Calculated properties

* C6H12N2PdS4 in P-1, at 6 GPa: rVV10 directionally averaged hole effective mass (harmonic mean) 2.025 m_0
* rhombohedral Se in R-3, at 4.5 GPa: vdW-DF3-opt2 directionally averaged hole effective mass (harmonic mean) 0.195 m_0; vs expt.: Se (trigonal, P3121) at ambient pressure: hole mass = 1.4 m_e (density-of-states)